Simulation summary

[r2SCAN+rVV10 with independent particles and HSE06's gap, where absorption reaches 1 per μm] rubidium mercury tin fluoride (Rb2Hg3Sn2F12) in C2/m, no. 12 (remark: by direct transitions alone, 0.10 eV above the indirect gap): photon energy at which absorption reaches 1 per μm = 3.50 eV
[r2SCAN with independent particles and HSE06's gap, where absorption reaches 1 per μm] Hg8Sb3O4F15 in P-1 (remark: by direct transitions alone, 0.12 eV above the indirect gap): photon energy at which absorption reaches 1 per μm = 3.30 eV
[r2SCAN with independent particles and HSE06's gap, where absorption reaches 1 per μm] Rb(AsF3)(BF4) in P213, gap: HSE06, wavelength: 193, thickness: 500 (remark: by direct transitions alone, 0.02 eV above the indirect gap): photon energy at which absorption reaches 1 per μm = 8.12 eV
[r2SCAN+rVV10 with independent particles and r2SCAN+rVV10's gap, where absorption reaches 1 per μm] rhombohedral CsGeBr3: photon energy at which absorption reaches 1 per μm = 1.34 eV
[r2SCAN+rVV10 with independent particles and G0W0's gap, where absorption reaches 1 per μm] AlSbO3 in R-3, no. 148 (remark: by direct transitions alone, 0.83 eV above the indirect gap): photon energy at which absorption reaches 1 per μm = 5.81 eV
[r2SCAN+rVV10 with independent particles and G0W0's gap, where absorption reaches 1 per μm] β-TeI (remark: by direct transitions alone, 0.40 eV above the indirect gap): photon energy at which absorption reaches 1 per μm = 1.81 eV
[r2SCAN with independent particles and HSE06's gap, where absorption reaches 1 per μm] RbInClF3 in Cmcm, no. 63 (remark: 0.42 eV above the gap): photon energy at which absorption reaches 1 per μm = 5.75 eV
[an independent-particle absorption spectrum (r2SCAN, shifted to HSE06's gap)] Ba2(O2)F2 in C2/m, no. 12: photon energy at which absorption reaches 1 per μm = 5.81 eV, electronic permittivity by independent particles = 2.77, Abbe number = 58.3, spread of the onset of absorption between polarisations = 0.04 eV, calculated height of the onset of absorption above the band gap = 0.78 eV
[r2SCAN+rVV10 with independent particles and HSE06's gap, where absorption reaches 1 per μm] Nb3TeCl7 in P-3m1, no. 164: photon energy at which absorption reaches 1 per μm = 1.59 eV
[r2SCAN+rVV10 with independent particles and G0W0's gap, where absorption reaches 1 per μm] indium bromide (InBr3) in C2/m, no. 12, gap: G0W0, wavelength: 230, thickness: 500 (remark: by direct transitions alone, 0.13 eV above the indirect gap): photon energy at which absorption reaches 1 per μm = 4.74 eV
[r2SCAN with independent particles and HSE06's gap, where absorption reaches 1 per μm] Ca2SbN3 in C2/m, no. 12: photon energy at which absorption reaches 1 per μm = 2.41 eV
[an independent-particle absorption spectrum (r2SCAN, shifted to HSE06's gap)] ordered GeTe0.5Se0.5 in R3m, no. 160 (remark: by direct transitions alone, 0.08 eV above the indirect gap): photon energy at which absorption reaches 1 per μm = 0.93 eV